Computed values

| Compound | Theory | Band offset CBM(top layer) − CBM(bottom layer) [eV] |
|---|---|---|
| Mg(OH)2/GaS heterobilayer | r2SCAN+rVV10 with HSE06 band edges | 2.56 |